First-principles data

GW (G0W0 from r2SCAN) predicts that pyrite-type N2Si has a calculated band gap of 7.10 eV.

DFT (PBEsol) predicts that Ta2Nb3WC6 in P3m1 has a calculated band gap of 0.00 eV.

HSE06 hybrid DFT predicts that AlAs2B3N2 in Cm, no. 8 has a calculated band gap of 0.38 eV.

r2SCAN+D3(BJ)-ATM predicts that Cu5Ga in Cmmm, no. 65 (+1% biaxial strain parallel to (001)) has a calculated band gap of 0.00 eV.

DFT-LDA predicts that ordered Mg0.5Zn0.5Te in I-42d, no. 122 has a calculated band gap of 1.59 eV.

HSE06 hybrid DFT gives Au2Ca in Imma, no. 74 (lattice fixed to that of CaZn2) a calculated band gap of 0.00 eV.

HSE06 hybrid DFT gives Al5As5InSb in Cm, no. 8 a calculated band gap of 0.66 eV.

DFT-LDA predicts that infinite-layer LaNiO2 (-2.4% (001) biaxial strain, out-of-plane dimension fixed) has a calculated band gap of 0.00 eV.